First-principles data

With DFT (r2SCAN), we obtain for a neutral arsenic-site vacancy (next to 3 Al and 1 In) in ordered In0.5Al0.5P0.5As0.5 (R3m) (periodic cell with 32 atoms) a mean outward shift of the defect site's first shell of neighbours of -0.112 Å and a largest shift of a host atom of 0.723 Å.

Calculations on a 2D sheet of ordered In0.25Ga0.75Se (P21/m) (2-layer) with HSE06@PBE yield an ionization potential of 6.0 eV.

Calculations on the CoTa2(101) surface (I4/mcm) (7.6 Å thick layer) with EAM (force field) yield a surface energy of 2.3 J/m2.

With DFT (PBE), we obtain for a neutral N interstitial in SrAl2Si2 (P-3m1) (45-atom cell, from the pure elements) a formation energy of -0.1 eV.

With SevenNet-0 (machine-learned potential), we obtain for MgSn3PbSe3Te2 (Cm) a formation energy of -0.5 eV/atom.

With DFT (PBE), we obtain for a neutral scandium-site vacancy in a sheet of GaScS3 (periodic cell with 35 atoms) (remark: doubtful: the moment doesn't fit the electron count, so bands are partly filled on this k-mesh) a net spin moment of the cell of 2.556 μB and a largest spin moment on one atom of 0.359 μB.

With CHGNet 0.3.0 (machine-learned potential), we obtain for the AuPd(11-20) surface (R-3m) (5.7 Å thick layer) a surface energy of 0.8 J/m2.

Calculations on BiSbTe3 (R3m) with PET-OMat-S+D3(BJ) (machine-learned potential) yield a volume of 33 Å³/atom.

Calculations on the α-quartz silica(0001) surface (P3221) (10.9 Å thick layer) with PBE0@PBE yield an electron affinity of 3.7 eV. When SiO2 (phase not stated) is measured, the electron affinity is 0.9 eV.

Calculations on the Sn2W(0001) surface (P6222) (12.5 Å thick layer) with DFT (r2SCAN) yield a work function of 4.2 eV.

With DFT (PBEsol), we obtain for the lithium thiogallate(100) surface (Pmn21) (17.1 Å thick layer) a calculated smallest direct gap of 2.176 eV. When bulk LiGaS2 (Pna21) is measured, the band gap is 4.15 eV.

With DFT (PBE), we obtain for a sheet of Hf2P3I3 (Pm) (1 layer) (remark: doubtful: differences from other cells or methods may come from unequal k-meshes, smearings or other settings) a density of states within about 0.2 eV of the Fermi level of 0.230 states/eV per atom.

With vdW-DF-C09, we obtain for NiSb2Te4 (R-3m) a volume of 27 Å³/atom.

Calculations on antimony-site silicon in ordered AlP0.5As0.25Sb0.25 (R3m) (site fraction 1/4) with DFT (LDA) (remark: doubtful: the moment doesn't fit the electron count, so bands are partly filled on this k-mesh) yield a calculated gap between filled and empty levels of 0.000 eV.

With PET-MAD-S 1.6 (machine-learned potential), we obtain for Os4Cs2O11N (P1) (close dopant pair) (remark: doubtful) an interaction energy of the pair (negative for attraction) of 0.075 eV.

With PBE0, we obtain for GaAlN2 (R-3m) a calculated widest gap near the Fermi level of 4.186 eV and a calculated gap between filled and empty levels of 4.186 eV.

Calculations on Al substituting for C in K2CaC2O6 (R-3m) (12.5% Al) with DFT (r2SCAN) (remark: doubtful: the moment doesn't fit the electron count, so bands are partly filled on this k-mesh) yield a net spin moment of the cell of 0.890 μB and a largest spin moment on one atom of 0.149 μB.

Calculations on the yttrium tetraboride(100) surface (P4/mbm) (14.0 Å thick layer) with PET-OMat-S (machine-learned potential) yield a surface energy of 2.2 J/m2.

With DFT (LDA), we obtain for Hf2ZrSe6 (P-31m) (remark: doubtful: the gap is so narrow that the bands may be crossed or inverted) a calculated band gap of 0.1 eV.

Calculations on the ordered Mg0.8Zn0.2O(001) surface (Immm) (14.9 Å thick layer) with RPBE yield an ionization potential of 4.1 eV.

Calculations on nickel oxide (P42/mmc) with hybrid DFT (HSE06) yield a calculated band gap of 2.3 eV. In the lab, NiO (NaCl type, Fm-3m) shows a band gap of 4.0 eV.

Calculations on oxygen-site nitrogen (site 6 of 6) in ordered In0.5Ga1.5O3 (Cm) (site fraction 1/18) with DFT (r2SCAN) yield a net spin moment of the cell of 1 μB and a largest spin moment on one atom of 0.657 μB.

Calculations on ordered Sn0.125Si0.875 (Pm) (-1% in-plane biaxial strain, (001)-oriented (hexagonal parent {10-10})) with DFT (PBEsol) yield a calculated gap between filled and empty levels of 0.000 eV.

Calculations on Al2PSb (P-4m2) with r2SCAN+D3(BJ) yield a volume of 24 Å³/atom.

With WC, we obtain for a slab cut parallel to the (110) plane of PdRh (roughly 8 Å in thickness, a {100} face of the cubic parent, outermost palladium substituted with iron) a work function of 4.5 eV.

With DFT (LDA), we obtain for a 2D sheet of chromium sulfide bromide (Pmmn) (2-layer) a cleavage energy of 0.2 J/m2.

With PBE+D3(BJ), we obtain for the (0001) surface of lonsdaleite (C) (P63/mmc) (8.3 Å film, hydrogen-capped) an ionization potential of 3.4 eV.

With DFT (PBE), we obtain for a sheet of Sn3H (with Cl for the outermost H) a work function of 6.1 eV.

With DFT (LDA), we obtain for the ordered Mg0.5Cd0.5S0.5Se0.5(11-20) surface (P3m1) (8.4 Å thick layer) (remark: doubtful: it includes the strain energy of another functional's geometry) a surface energy of 0.5 J/m2.

With vdW-DF-cx, we obtain for the (11-20) surface of Ti2SeS (P-6m2) (11.5 Å film) a work function of 3.6 eV.

With r2SCAN+D3(BJ), we obtain for silicon-site gallium in HfSiN2O (P21) (site fraction 1/6) (remark: doubtful: it includes the strain energy of another functional's geometry) a substitution energy of 4.4 eV.

With SevenNet-l3i5 (machine-learned potential), we obtain for ordered RbBr0.5I0.5 (P4/mmm) a volume of 48 Å³/atom.